DFT results

Y2Ti2O5S2 (yttrium titanium oxysulfide) in I4/mmm by r²SCAN → electronic part of the relative permittivity at the r²SCAN level 6.14
V4O5F7 in P1 by Boltzmann equation in the hybrid HSE06 → proportion of lattice thermal conductivity due to interband phonon tunnelling at 300 K (Boltzmann transport, HSE06) 14.91 %, mean fractional phonon linewidth ⟨Γ/ω⟩ at T = 300 K from HSE06 2.4 %